Simulation summary

Ag2HfTe3 (C2/m) by r2SCAN+rVV10 -> magnetic moment per atom 0.00 μB per atom
ordered ZnGe₀.₅Si₀.₅As₂ (I-4) by HSE06 hybrid DFT -> magnetic moment per atom 0.00 μB per atom
RhRu₅ (Cm) by r2SCAN meta-GGA -> magnetic moment per atom 0.00 μB per atom
LaAlTeO6 (P-31c) by r2SCAN meta-GGA -> magnetic moment per atom 0.00 μB per atom